DFT results

Within HSE06@PBE, HfSnSi2O8 (space group P2) is found to have a calculated E$_{gap}$ of 5.44 eV.

WTaSe3Te (space group P3m1) (-1.2% biaxial strain in the (0001) plane) was studied in rev-vdW-DF2, where its atomic volume equals 22.0 Å^3/atom.

SnGeSe2 (space group R3m) was studied in PET-OMAD-S (machine-learned potential), where its atomic volume equals 23.9 Å^3/atom.

Ge$_2$Si$_3$C$_3$Sn$_2$ (space group #156) was studied in MACE-MPA-0 (machine-learned potential), where its bulk modulus B equals 103 GPa.

YGa$_3$N$_4$ (space group #6) was studied in DFT (PBE), where its static relative permittivity equals 12.9.

Within r2SCAN+rVV10, CdGeO$_2$ (space group #129) is found to have a conduction-band effective mass of 0.57 mₑ.

Within DFT (PBE), CaMnO2 (space group C2/m) (-1.6% biaxial strain in the (001) plane) is found to have an atomic volume of 12.2 Å^3/atom.

Within DFT (PBE), rutile (titanium dioxide) (uniaxial [001] strain of -0.8%) (remark: doubtful) is found to have a minimum optical phonon frequency ω$_{min}$ at the Γ point (imaginary modes negative) of -65.55 cm-1.

GeTiO$_4$ (space group #164) (ordered P-3m1 structure with 25% unlike-atom pairs) was studied in HSE06 hybrid DFT, where its calculated E$_{gap}$ equals 4.90 eV.

Within r2SCAN meta-GGA, ordered Ga$_{0.5}$In$_{0.5}$N (space group #129) is found to have an atomic volume of 11.2 Å^3/atom.

Within DFT (PBE), TaNbV$_2$O$_8$ (space group #2) (opposite spins on successive (001) layers) is found to have a mass density of 6.208 g/cm3 and a mean nearest-neighbour distance of 1.996 Å.

Within GFN1-xTB (tight binding), ordered Sn$_{0.3125}$Ge$_{0.6875}$ (space group #25) is found to have an atomic volume of 26.6 Å^3/atom.

Within MACE-MPA-0 (machine-learned potential), ScCu$_2$InO$_4$ (space group #164) ((0001) in-plane biaxial strain of -3%) is found to have an atomic volume of 13.1 Å^3/atom.

Within r2SCAN meta-GGA, δ-WN (space group P-6m2) (remark: without LO-TO splitting) is found to have a highest Γ-point phonon frequency of 481 cm-1.

Within HSEsol, HfVS$_4$ (space group #12) (opposite spins on successive (010) layers) is found to have a calculated E$_{gap}$ of 0.00 eV.

Within DFT (PBEsol), AgIn$_2$Sn$_2$ (space group #139) (uniaxial [110] strain of +2%) is found to have a DOS within ~0.2 eV of E$_F$ of 0.432 states/eV per atom and a uniaxial stress σ (positive in tension) of 0.786 GPa.